Computed values

- 6-atom Pt nanocluster on a bare rutile TiO2(110) support, lowest-lying isomer found, unreacted with the support: rev-vdW-DF2 (remark: the same calculation in r2SCAN+rVV10 missed its lab check; the program warned about an electronic state; depends on the slab's thickness) Eb/n relative to isolated gas-phase atoms (positive = bound) 4.23 eV
- Zn_4 cluster on the clean InP(110) surface, lowest-lying isomer found, unreacted with the support: HSE06+D3(BJ)//r2SCAN+rVV10 (remark: the same calculation in r2SCAN+rVV10 missed its lab check; the flat form isn't level) Eb/n relative to isolated gas-phase atoms (positive = bound) 1.02 eV, ΔE of fission into supported clusters of size 2 and 2 0.19 eV
- cluster of 3 Sb atoms on a single layer of 1T-PtSe2, lowest-lying isomer found, unreacted with the support: r2SCAN+rVV10 (remark: this method missed its lab check) Eb/n relative to isolated gas-phase atoms (positive = bound) 2.03 eV
- Mn5 cluster on Ti(0001), lowest-lying isomer found, unreacted with the support: PBEsol (remark: the same calculation in r2SCAN+rVV10 missed its lab check; a larger cell may hold a lower, longer shape; the program warned about an electronic state; the slab's magnetism may be an artefact) Eb/n relative to isolated gas-phase atoms (positive = bound) 4.01 eV